## amorphous indium gallium oxide with an atomic In:Ga ratio of 3:1, Ga atom (bonded to 5 O at 1.88 to 2.05 Å), pristine, quenched model 6
LAK on r2SCAN geometries results
remark: such values missed their lab check; a learned potential made the glass; the sign means little, as η is near 1
⁷¹Ga quadrupole coupling C_Q (eQV_zz/h): -19.9 MHz

## bare wurtzite-type ZnO(10-10), band of the symmetric Hf-O stretch of O bonded to Hf and three Zn (mixed with the Zn-O stretch of O bonded to Hf and three Zn; one mode per cell) at the reacting site after the step HfCl4 → HfCl3* + Cl*, 1.3 nm² supercell
DFT-PBEsol results
remark: such values missed their lab check in r2SCAN+rVV10; the product may have lower forms
wave number (harmonic): 614 cm⁻¹

## reaction Ru(EtCp)(dmpd)* → Ru(cyclo[C(CH2CH3)CCHCHCH])(dmpd)* + H* on Ru(10-15), dmpd: 2,4-dimethylpentadienyl
harmonic transition-state theory on rev-vdW-DF2 results
remark: this method missed its lab check on barriers; an adsorbate's ring lies on the surface, and has nearly left its metal; the barrier may be far too high, as the path may not begin at the reactant's lowest pose; no saddle, as the path falls straight to the products
log10 of the reverse reaction rate per site in s⁻¹ at unit coverages and 300 °C: -4.5

## amorphous InGaZnO4 with 6.9 OH per nm², band of the In-O stretch of OH bonded to Ga and In (mixed with the skeletal bend at OH bonded to Ga and In; skeletal bend at Mo bonded to Cl and four O; one mode per cell) at the reacting site before the step O-MoO2Cl* + H2O → O-MoO2(OH)* + HCl (earlier: MoO2Cl2 binds at O-H and loses Cl as HCl), 1.2 nm² cell
DFT-PBEsol results
remark: such values missed their lab check in r2SCAN+rVV10; one small patch, and a learned potential made the glass; less sure, as it couples to atoms that were held
wave number (harmonic): 404 cm⁻¹